Formula  Symmetry  System  Method  Remark  Result
dissociation of adsorbed CH3CH2I into adsorbed CH3CHI and H on CO-precovered Mo(110) (10.7 CO per nm²)  -  in-plane cell area 1.12 nm²  optB88-vdW//rev-vdW-DF2  the same calculation in rev-vdW-DF2 missed its lab check on clean surfaces' barriers  activation barrier from the adsorbed reactant 1.63 eV; energy of the transition state relative to the gas-phase reactant 1.28 eV
InGaZnO4  P2/m  Mg on Zn's site next to N on O's site, with its cations ordered, on the O site with 2 Ga + 2 Zn neighbours at a mean 1.99 Å, net spin 2 μB at charge +3 and 1 μB at charge +2, in a metastable form at charge +3  DD-r2SCAN  one charge is never the lowest (negative U); the pair isn't bound at some charges; such barriers missed their lab check, and real ones can be far lower  classical capture barrier from the configuration-coordinate curves (electron capture at charge +3) 0.17 eV; Marcus capture barrier (electron capture at charge +3) 0.20 eV; classical capture barrier from the configuration-coordinate curves (hole capture at charge +2) 0.00 eV; Marcus capture barrier (hole capture at charge +2) 0.00 eV
beta-Si3N4  P63/m  B on Si's site next to a vacancy of N, on the N site with 3 Si neighbours at a mean 1.73 Å, net spin 1 μB at charge -1 and 0 μB at charge -2  HSE06 hybrid DFT  one charge is never the lowest (negative U); the pair isn't bound at some charges; one vibration describes it poorly; such barriers missed their lab check, and real ones can be far lower  classical capture barrier from the configuration-coordinate curves (electron capture at charge -1) 0.35 eV; Marcus capture barrier (electron capture at charge -1) 0.05 eV; Marcus capture barrier (hole capture at charge -2) 0.93 eV
a-In-Zn-O (cation ratio In:Zn = 2:1)  -  Zn atom (bonded to 5 O; to 4 O without the defect; 3.44 Å from the defect) at an O vacancy holding one H (charge +1; as H on metal; the missing O was bonded to 3 In; nearest metals In at 1.7 Å, In at 2.0 Å, In at 3.3 Å, Zn at 3.5 Å and In at 3.6 Å)  HSE06 on r2SCAN geometries  such values missed their lab check; a learned potential made the glass; includes a lasting rearrangement of the glass  quadrupole coupling C_Q of ⁶⁷Zn -17.7 MHz
hydroxylated (111)-oriented slab of bixbyite In2O3 with 3.4 bridged OH groups per nm²  -  Sn atom (in C4H13N2OSn; bonded to O and 2 N, and to 2 O of the surface) of the adsorbed product of the step O-Sn(NMe2)3* + H2O → O-Sn(NMe2)2(OH)* + HNMe2 (earlier: Sn(NMe2)4 binds at O-H and loses NMe2 as HNMe2), 0.56 nm⁻² coverage  HSE06 ΔSCF on r2SCAN+rVV10 geometries  its lab check passed, but had no case like this; its calibration, in a metal, may not carry over; the product may have lower forms  core-level Sn 3d5/2 binding energy (from the vacuum level of the adsorbate-free surface, calibrated to one measured line) 490.47 eV
clean AlAs (110) facet  -  neutral N atom on As's site, A = 1.36 nm² per surface cell  ωB97M-V//r2SCAN+rVV10  r2SCAN+rVV10 missed its lab check  segregation energy from the sixth atomic layer to the top atomic layer (negative if favourable) -0.47 eV; segregation energy from the sixth atomic layer to the second atomic layer (negative if favourable) -0.37 eV; segregation energy from the sixth atomic layer to the third atomic layer (negative if favourable) 0.11 eV; segregation energy from the sixth atomic layer to the fourth atomic layer (negative if favourable) -0.04 eV
a Si dangling bond (backed by three O) near the interface of nitrided SiO2 on Si0.75Ge0.25(110) strained to Si  -  6.1 Å into the amorphous SiO2 from interface 1, total charge 0, reaction: Si• + HF → Si-F + H  HISS  one path at one site in one model; the released atom ends up bonded, not free; not checked against measurements  energy of the transition state relative to the neutral dangling bond alone and HF in the gas 0.84 eV; energy of the final state relative to the neutral dangling bond alone and HF in the gas -1.96 eV
V_S–H pair near the amorphous HfO2/1L WS2 heterointerface  -  z = 1.5 Å into the WS2 monolayer, with z = 0 at interface 1  HISS  one site in one model; the passivant doesn't stay bonded at the defect; its depth differs with its charge; not checked against measurements  passivation reaction energy (negative if exothermic) exchanging atoms with H2 molecules (Fermi level at mid-gap of monolayer WS2) -1.28 eV
a-In-Ga-O (cation ratio In:Ga = 2:1)  -  In atom (neighbours O at 2.06, 2.17, 2.18, 2.23, 2.25 and 2.30 Å; nearest metal In at 3.26 Å), pristine structure from quench run 3  LAK ΔSCF on r2SCAN geometries  not checked against measurements; a learned potential made the glass  core-level In 3d binding-energy shift (relative to its element's mean in the defect-free film) -0.24 eV
hafnon (hafnium silicate)  -  N_O-B_Si associate, charge +3, spin 1/2, about C1 symmetry, nucleus: N with 1 O at 1.17 Å, part of the defect and with the most spin  HSE06 hybrid DFT  -  net p spin on the atom (in its PAW sphere) 0.504 electrons
Cl/Si(111) (1 ML, one Cl on each top Si)  -  surface Si atom (bonded to 2 Cl, and to 2 F of the adsorbate; 2.4 Å above the adsorbate-free surface's top heavy atom) beside reacted ClF3 (split into Cl (on Si), 2 × F (on Si) and Cl2FSi (with Cl2Si from the slab, with no bond to the surface)), 0.87 nm⁻² coverage  PBEsol ΔSCF on r2SCAN+rVV10 geometries  other products may be lower  core-level Si 2p3/2 binding energy (from the vacuum level of the adsorbate-free surface, calibrated to one measured line) 109.52 eV; core-level Si 2p3/2 binding-energy shift (relative to the substrate's own line) 4.38 eV
Ti2AlC  P63/mmc  interstitial Zn  r2SCAN meta-GGA  not checked against measurements  solution energy (against bulk Zn) 0.44 eV